Calculated properties

According to DFT (PBEsol), stannite Cu2ZnSiTe4 (I-42m) (biaxially strained by +0.8% in the (001) plane) has a strain energy per atom of 0.684 meV atom⁻¹ and an average in-plane stress (tensile positive) of 0.556 GPa.
At the DFT (PBEsol) level, B2 IrAl (uniaxial strain ∥ [001]: +1.5%, transverse dimensions constant) (remark: doubtful) shows an average Fermi velocity of 4.051 10⁵ m/s.
According to mTASK, Al7 As4 Sb3 (R3) (+1.6% [0001] uniaxial strain) has an effective mass of electrons of 0.32 m_0.
According to DFT-LDA, Au1 Ba2 O6 Y1 (P4/mmm) (67% unlike-species pairs, P4/mmm ordering) (remark: doubtful: it includes the strain energy of another functional's geometry) has an energy relative to the Fm-3m ordering of 78.43 meV atom⁻¹.
At the hybrid DFT (HSE06) level, Ca2 Ni1 O4 (I4/mmm) (in the ferromagnetic phase) (remark: doubtful: the run may have ended in a false, metastable or unconverged electronic or spin state) shows a magnetic moment of 0.0 μB per atom.
According to DFT (PBEsol), C3 Mo1 Ta1 Ti1 (P3m1) has a near-Fermi-level density of states (DOS, window half-width ≈ 0.2 eV) of 0.392 states/eV per atom.
At the r2SCAN+D3(BJ) level, C14H10P4 (P-1) shows a theoretical density of 1.517 g/cc, a mean nearest-neighbour (NN) spacing of 1.222 Å, a unit-cell edge length a of 7.011 Å, a unit cell dimension b of 7.253 Å, a lattice constant c of 7.310 Å and a mean distance between the phosphorus site and the 2 closest atoms of 1.916 Å.
At the hybrid DFT (HSE06) level, In3 Mn1 Sr1 (Pm-3m) (-1% [001] uniaxial strain) shows a theoretical energy gap of 0.0 eV.